Computed values

(110) face of silicon with one hydrogen atom bonded to each outermost atom, recoil ejection of H from the surface, 1.25 nm² cell at 0 K, topmost H with 1 H-Si bond to the surface, kick at 50° from the outward normal and a random open azimuth | r2SCAN meta-GGA | length of its H-Si bond to the surface (before the kick): 1.49 Å | Bader charge of the kicked H (before the kick): -0.61 e